Computed values

At the r²SCAN+rVV10 level, P1 Pd1 S1 (Pbcn) shows a static dielectric constant κ of 13.4.
At the DFT (r2SCAN) level, LiPdH (P4/mmm) shows a V/N of 10.1 Å³/atom.
At the DFT (r2SCAN) level, Ba1 F4 Mg1 (Cmc2₁) shows a formation energy of -4.02 eV per atom.
According to hybrid DFT (HSE06), Ruddlesden–Popper Ba₃Sn₂O₇ has a theoretical lowest direct bandgap of 3.95 eV, a theoretical Eg^SOC of 3.61 eV, a crystal density of 6.86 g cm⁻³ and an energy relative to the most stable decomposition products of -1 meV/atom.
At the r²SCAN with the coupling to phonons level, S4 Sc2 Zr1 (Cmmm) shows a r2SCAN Sommerfeld coefficient of 11.82 mJ/(mol K²).
According to r²SCAN+rVV10, Li15AgS8 (F-43m) has a magnetization M of 0.00 μB per atom.
According to r²SCAN+rVV10, KLaRhH6 (Pmmm) has a formation energy of -0.50 eV per atom.
According to DFT (r2SCAN), Ca1 Ga1 Mg1 (P6̄2m) has a solar absorptance αs (flat surface) of 37 %, a negative of the ratio of the real to the imaginary part of the permittivity at 800 nm of 0.10, a reflectivity R(λ = 800 nm) of 63 %, a daylight transmittance at a film thickness of 10 nm of 25 % and an absolute reflectance anisotropy between polarizations at 800 nm of 6 points.
At the DFT (r2SCAN) level, Br1 La1 O1 (P4/nmm) shows an electronic dielectric constant of 4.30, a wavenumber of the lowest optical phonon at the Γ point of 90 cm-1, a wavenumber of the highest vibrational mode at the Brillouin zone center with TO–LO splitting of 528 cm-1 and an average frequency of the IR-active modes of 119 cm-1.
At the hybrid DFT (HSE06) level, Ba2 F1 Ga2 H9 (R3) shows a theoretical E_gap of 4.38 eV.
According to BEEF-vdW, Cd1 Li1 Mg1 (Cmcm) (compare: elements) has an E_f (BEEF-vdW) of -0.164 eV per atom and a BEEF-vdW ensemble standard deviation of the formation energy of 0.052 eV per atom.
According to hybrid DFT (HSE06), HBr phase III has a theoretical lowest direct bandgap of 5.99 eV.
At the r²SCAN+rVV10 level, zinc-blende CuCl (F-43m) shows a crystal density of 4.36 g cm⁻³, an energy relative to the most stable decomposition products of 55 meV/atom and a cohesive energy of 3.30 eV per atom. When it is measured, the density is 4.14 g/cm³ (γ, zincblende) and the cohesive energy is 143 kcal/mol.
According to DFT (r2SCAN), YCoNiP2 (I-4m2) has a maximum atomic magnetic moment μ_max of 1.09 μ_B, a saturation magnetization of 0.00 T, a magnitude of the spin polarisation P at the Fermi energy of 0.0 % and an energy advantage of parallel spin alignment over the best alternative arrangement of -56 meV per magnetic atom.
According to DFT (r2SCAN), Sb1 Sn2 Te2 (Immm) has a magnetization M of 0.00 μB per atom.
At the hybrid DFT (HSE06) level, Ag1 O3 Ta1 (R3̄c) shows a theoretical E_gap of 3.39 eV.
According to DFT (r2SCAN), Al1 Na1 O4 Si1 (P6₃) (no spin) has a formation energy of -2.93 eV per atom. In experiments on Al1 Na1 O4 Si1 (nepheline, P63), the formation enthalpy is -2092.8 kJ/mol (298 K).
At the an independent-particle absorption spectrum (r²SCAN+D3, shifted to HSE06's gap) level, Rb3NbS4 (I-43m) (remark: on HSE06's gap) shows an Abbe number of 10.8.
At the hybrid DFT (HSE06) level, F1 Ge1 I3 (R3m) shows a theoretical E_gap of 2.63 eV.
According to DFT (r2SCAN), Au1 C1 Hf2 (P6₃/mmc) has a V/N of 16.4 Å³/atom.
At the DFT (r2SCAN) level, As3 Bi1 Ge1 Rh6 (P6̄m2) shows a formation energy of -0.44 eV per atom.
According to hybrid DFT (HSE06), As1 O2 (Pnma) has a theoretical lowest direct bandgap of 5.88 eV, a crystal density of 4.04 g cm⁻³ and an energy relative to the most stable decomposition products of 1 meV/atom.
At the DFT (r2SCAN) level, Cl1 Cs1 O3 U1 (P2₁/m) shows a theoretical E_gap of 2.10 eV.
At the r²SCAN+rVV10 level, K2HfF6 (P-3) shows a static dielectric constant κ of 7.4.
According to hybrid DFT (HSE06), Al1 P1 S4 (I4̄) has a theoretical E_gap of 3.37 eV.
According to DFT (r2SCAN), In1 Se4 Ta2 (Imm2) has a magnetization M of 0.00 μB per atom.
According to hybrid DFT (HSE06), I4 Na2 Sn1 (Cmcm) has a theoretical E_gap of 2.01 eV.
According to DFT (r2SCAN), CrGa4 (Im-3m) has a magnetization M of 0.00 μB per atom.
At the DFT (r2SCAN) level, MgSO4 (Cmcm) shows a crystal density of 3.02 g cm⁻³, an energy relative to the most stable decomposition products of -79 meV/atom and a cohesive energy of 4.79 eV per atom. Experiment gives it a density of 2.93 g/cm³. Experiment gives MgSO4 (phase not stated) a cohesive energy of 2708.1 kJ/mol (298 K).
At the DFT (r2SCAN) level, Cs2CaSnO4 (P21/m) (temperature: 300) shows a r2SCAN-BTE phonon thermal conductivity at 300 K, maximised over all directions of 1.29 W/m·K, a direction-averaged phonon thermal conductivity of the isotopically pure crystal at 300 K from the Boltzmann transport equation with r2SCAN of 1.17 W/m·K, a 4ph scattering rate Γ_4ph normalised by the total rate for heat-carrying modes at 300 K (BTE with r2SCAN force constants) of 18 % and a r2SCAN BTE mean free path Λ50 at 50% thermal conductivity accumulation at 300 K of 7.5 nm.
According to crystal optics for second-harmonic generation (r²SCAN+rVV10's bands, shifted to HSE06's gap), In3 Li2 P5 Zn2 (I4̄m2) (wavelength: 10600) has a birefringence Δn at 10600 nm of 0.033 and a shortest phase-matching SHG output wavelength of 1785 nm.
According to DFT (r2SCAN), Ag2 Ca1 Mg1 (Fm3̄m) has a ρph(300 K) along the best-conducting direction (r2SCAN) of 14.98 μΩ·cm, a resistivity anisotropy ρ_max/ρ_min (r2SCAN) of 1, a Ziman resistivity ρe-ph at T = 77 K of 3.36 μΩ·cm, a temperature coefficient of resistivity (TCR) due to electron-phonon scattering at 300 K, calculated with r2SCAN of 0.34 % per K, a τ_Drude (300 K, r2SCAN) of 7.6 fs and a Drude plasma frequency calculated with r2SCAN of 6.56 eV.